{"formula": "YScAl2O6", "sg": "P-3m1", "case": "-2.4% biaxial strain in the (10-10) plane", "xc": "r2SCAN", "energy relative to the unstrained structure [meV/atom]": 13.40, "mean biaxial stress (tension positive) [GPa]": -8.010}
{"formula": "cubic strontium titanium oxide", "case": "-3% uniaxial strain along [001]", "xc": "PET-OMAD-S (machine-learned potential)", "energy relative to the unstrained structure [meV/atom]": 10.59, "longitudinal stress in uniaxial tension (+) or compression (−) [GPa]": -10.01}
{"formula": "cubic BaFeO3", "sg": "Pm-3m", "case": "+0.5% biaxial strain in the (001) plane", "xc": "MACE-MPA-0 (machine-learned potential)", "energy relative to the unstrained structure [meV/atom]": 0.388, "mean biaxial stress (tension positive) [GPa]": 0.945}
{"formula": "Sc3GaN4", "sg": "R-3m", "case": "-3.6% biaxial strain in the (0001) plane, other dimensions held", "xc": "PBE", "energy relative to the unstrained structure [meV/atom]": 49.67, "mean biaxial stress (tension positive) [GPa]": -21.57}
{"formula": "ZrTiS4", "sg": "I-4m2", "case": "+2% biaxial strain in the (110) plane, other dimensions held", "xc": "PET-OMat-S (machine-learned potential)", "energy relative to the unstrained structure [meV/atom]": 6.109, "mean biaxial stress (tension positive) [GPa]": 2.101}
{"formula": "α-cristobalite germanium oxide", "case": "-1.2% biaxial strain in the (001) plane", "xc": "PET-OMat-S (machine-learned potential)", "energy relative to the unstrained structure [meV/atom]": 0.612, "mean biaxial stress (tension positive) [GPa]": -0.521}
{"formula": "W2MoO9", "sg": "Cmmm", "case": "+2% biaxial strain in the (010) plane", "xc": "PBEsol", "remark": "doubtful", "energy relative to the unstrained structure [meV/atom]": 16.88}
{"formula": "ZrTiSe4", "sg": "P2/m", "case": "+3% biaxial strain in the (100) plane, other dimensions held", "xc": "LDA", "energy relative to the unstrained structure [meV/atom]": 17.17, "mean biaxial stress (tension positive) [GPa]": 3.968}
{"formula": "wurtzite aluminum nitride", "case": "+0.8% biaxial strain in the (10-10) plane", "xc": "MEAM (force field)", "energy relative to the unstrained structure [meV/atom]": 1.252, "mean biaxial stress (tension positive) [GPa]": 2.397}
{"formula": "sodium metaphosphate", "sg": "R-3c", "case": "+3% biaxial strain in the (0001) plane", "xc": "r2SCAN", "remark": "doubtful", "energy relative to the unstrained structure [meV/atom]": 5.837}
{"formula": "MoGeSi", "sg": "I4mm", "case": "+3% biaxial strain in the (001) plane, other dimensions held", "xc": "PET-OMAD-S (machine-learned potential)", "energy relative to the unstrained structure [meV/atom]": 32.43, "mean biaxial stress (tension positive) [GPa]": 11.54}
{"formula": "Ba2SrZr2SnO9", "sg": "P3m1", "case": "-2% biaxial strain in the (0001) plane", "xc": "PBE", "remark": "doubtful", "energy relative to the unstrained structure [meV/atom]": 11.14}
{"formula": "PtPdSi2", "sg": "Pmc21", "case": "-3% biaxial strain in the (001) plane", "xc": "PBE", "energy relative to the unstrained structure [meV/atom]": 22.00, "mean biaxial stress (tension positive) [GPa]": -7.550}
{"formula": "GeSi7", "sg": "R3m", "case": "+3% uniaxial strain along [0001], other dimensions held", "xc": "Tersoff (force field)", "energy relative to the unstrained structure [meV/atom]": 10.27, "longitudinal stress in uniaxial tension (+) or compression (−) [GPa]": 5.295}
{"formula": "Cd2Zn2S3Se", "sg": "P3m1", "case": "+3% biaxial strain in the (0001) plane", "xc": "PBEsol", "energy relative to the unstrained structure [meV/atom]": 13.01, "mean biaxial stress (tension positive) [GPa]": 3.130}
{"formula": "B3Al2Sb5", "sg": "I-4m2", "case": "+0.5% biaxial strain in the (001) plane", "xc": "PBE", "energy relative to the unstrained structure [meV/atom]": 0.454, "mean biaxial stress (tension positive) [GPa]": 0.643}